Within r2SCAN+rVV10, orthorhombic Mg3 P1 Sb1 (space group No. 73) is found to have a net spin moment of 0.0 μ_B/atom. orthorhombic Ag2 O4 Zn3 (space group No. 47) was studied in r2SCAN, where its mean atomic volume equals 13 Å3/atom. Within r2SCAN+rVV10, the (100) facet of cubic iron ditelluride (space group No. 205) is found to have a surface energy per unit area of 0.5 J/m2. Within r2SCAN, the (110) facet of tetragonal Li1 O8 Rb3 (space group No. 139) is found to have a surface energy per unit area of 0.2 J/m2. Within PBEsol+DMFT at 600 K with a fixed double counting, paramagnetic, tetragonal Ni2 Pd3 (space group No. 129) is found to have a DMFT-calculated electronic gap of the paramagnet of 0.0 eV, a DMFT mass enhancement of 2.00, a Sommerfeld coefficient γ per formula unit from DMFT of 62.4 mJ/(mol K²), a max. local √⟨m_z²⟩ (DMFT) of 1.08 Bohr magnetons and a largest long-lived local moment along one axis in paramagnetic DMFT of 0.64 Bohr magnetons. tetragonal Ag1 Al15 Cu4 La5 (space group No. 79) (spin polarization neglected) was studied in r2SCAN, where its ΔE_f equals -0.5 eV/atom. Within r2SCAN+rVV10, Sc2TeO6 (space group P-31c) (no spin) is found to have a ΔE_f of -2.7 eV/atom. monoclinic Al1 B1 Ga1 N3 (space group No. 4) was studied in r2SCAN, where its mean atomic volume equals 10 Å3/atom. cubic Ag1 Au1 Cs2 (space group No. 225) was studied in r2SCAN, where its mean atomic volume equals 41 Å3/atom. Within r2SCAN, V2NiCu (space group Ama2) is found to have a max. atomic moment of 1.07 Bohr magnetons, a magnetic polarization J of 0.32 T, a magnitude of the spin polarisation of the Fermi-level density of states of 30 % and an energy of the lowest non-ferromagnetic order relative to the ferromagnetic state of 10.1 meV per magnetic atom. Within r2SCAN, Ni4Pd6H (space group Cmmm) is found to have a ΔE_f of 0.0 eV/atom. Within PBEsol+DMFT at 600 K, paramagnetic, cubic cobalt(IV) oxide (space group No. 205) (double counting: following, kelvin: 600) is found to have a paramagnetic DFT+DMFT gap of 3.8 eV, a largest long-lived local moment along one axis in paramagnetic DMFT of 2.90 Bohr magnetons and a max. local √⟨m_z²⟩ (DMFT) of 2.90 Bohr magnetons. Within PBEsol+DMFT at 600 K with a fixed double counting, paramagnetic, tetragonal In1 Ni2 Ti2 (space group No. 127) (double counting: fixed, bands: pbesol, kelvin: 600) is found to have a DMFT-calculated electronic gap of the paramagnet of 0.0 eV, a DMFT mass enhancement of 1.20, a Sommerfeld coefficient γ per formula unit from DMFT of 8.6 mJ/(mol K²), a largest long-lived local moment along one axis in paramagnetic DMFT of 0.11 Bohr magnetons and a max. local √⟨m_z²⟩ (DMFT) of 1.63 Bohr magnetons. Pd2S (space group P21212) (no spin) was studied in r2SCAN+rVV10, where its ΔE_f equals -0.3 eV/atom. Within r2SCAN, Mn2IrPd2Be (space group Pm) is found to have a mean atomic volume of 13 Å3/atom. monoclinic Al1 B1 Be1 O4 (space group No. 7) was studied in r2SCAN, where its mass per unit volume equals 3.07 g cm⁻³, its energy relative to competing phases equals 56 meV atom⁻¹ and its crystal binding energy relative to isolated atoms equals 6.48 eV/atom. Within r2SCAN, orthorhombic Ag1 Mo1 O5 Sc1 (space group No. 62) is found to have a mean atomic volume of 14 Å3/atom. B3 beryllium telluride was studied in diffusion Monte Carlo on cohesion (with LDA's fixed nodes), where its atomisation energy per atom calculated with diffusion QMC equals 3.43 eV/atom. In experiments on BeTe (F-43m), the cohesive energy is 661 kJ/mol (heats of formation). The (0001) facet of hexagonal In1 S2 Sc1 (space group No. 194) was studied in r2SCAN (remark: may be polar), where its surface energy per unit area equals 0.6 J/m2. Within r2SCAN+U, monoclinic Ni1 O5 Zr2 (space group No. 14) is found to have a mass per unit volume of 6.00 g cm⁻³. Within r2SCAN, trigonal Rh2 Sb1 Te6 (space group No. 162) is found to have a mass per unit volume of 7.40 g cm⁻³, an energy relative to competing phases of 37 meV atom⁻¹, a crystal binding energy relative to isolated atoms of 3.32 eV/atom and a Fermi-level density of states of 0.56 per eV per atom. Within r2SCAN, Nb2PdSn2 (space group C2/m) is found to have a net spin moment of 0.0 μ_B/atom. Within r2SCAN, tetragonal Ba3 N6 Ti2 V1 (space group No. 129) is found to have a net spin moment of 0.0 μ_B/atom. The (211) facet of cubic As1 Ge14 In1 (space group No. 216) was studied in r2SCAN, where its surface energy per unit area equals 0.9 J/m2. Within r2SCAN+rVV10, triclinic In2 S5 Te1 (space group No. 2) is found to have a mass per unit volume of 4.48 g cm⁻³, an energy relative to competing phases of 25 meV atom⁻¹ and a crystal binding energy relative to isolated atoms of 3.36 eV/atom. Within r2SCAN+rVV10, tetragonal O1 Se1 Zn2 (space group No. 92) is found to have a net spin moment of 0.0 μ_B/atom. orthorhombic Nb1 O8 W3 (space group No. 69) was studied in r2SCAN+U, where its B_0 equals 251 GPa. Within r2SCAN+rVV10, monoclinic Ag3 La1 Ni2 Sb4 (space group No. 7) (spin polarization neglected) is found to have a mass per unit volume of 8.36 g cm⁻³, a crystal binding energy relative to isolated atoms of 3.86 eV/atom and a Fermi-level density of states of 0.346 per eV per atom. Within r2SCAN, the (011) facet of orthorhombic Cd1 Ga2 Sb2 Te1 (space group No. 44) is found to have a surface energy per unit area of 0.5 J/m2. Within r2SCAN, tetragonal Mn1 Si1 Tb1 (space group No. 129) is found to have a mass per unit volume of 6.90 g cm⁻³, an energy relative to competing phases of -15 meV atom⁻¹ and a Fermi-level density of states of 0.40 per eV per atom. Within r2SCAN+rVV10, hexagonal N6 W3 Zr2 (space group No. 193) is found to have a max. atomic moment of 0.27 Bohr magnetons, a magnetic polarization J of 0.00 T, a magnitude of the spin polarisation of the Fermi-level density of states of 0.00 % and an energy of the lowest non-ferromagnetic order relative to the ferromagnetic state of -18.9 meV per magnetic atom. rhombohedral La3 Ru7 (space group No. 166) was studied in r2SCAN (remark: the magnetic order is undecided), where its max. atomic moment equals 0.86 Bohr magnetons, its magnetic polarization J equals 0.14 T and its magnitude of the spin polarisation of the Fermi-level density of states equals 17 %.